Simulation summary

Calculations on monoclinic Mg5SnV12O36 (C2/m, #12) with HSE06 yield a computed electronic band gap of 1.78 eV.
With r²SCAN+rVV10, we obtain for orthorhombic KLa2Ti6Bi10 (Fmmm, #69) a ΔE_f of -0.53 eV per atom.
With r²SCAN+U, we obtain for triclinic Co6O12H5 (P-1, #2) a net spin moment of 0.00 Bohr magnetons per atom.
Calculations on triclinic Zn8P2SeS3Br2 (P1, #1) with derived from HSE06, and from the study of doping limits (r²SCAN, against HSE06's band edges) yield an energy span from the hole-doping limit to the electron-doping limit of 0.60 eV.